Simulation summary

Q: What does r²SCAN+rVV10 give for Ba2In2PSb2 (P-1)?
A: The average interband contribution to Im(ε) in the 800–2500 nm range is 17.

Task: estimate the r²SCAN+U result for Cl5Pu2 (C2/c).
Answer: cell volume per atom 26 Å³ per atom

Q: What does r2SCAN meta-GGA give for CeLi3Se6U2 (C2/m)?
A: The hole effective mass along the b axis is 0.78 m_e and the hole effective mass along the a axis is 0.78 m_e.

Task: estimate the HSE06 hybrid DFT result for Mg4O9W2 (C2/c).
Answer: calculated smallest direct gap 1.68 eV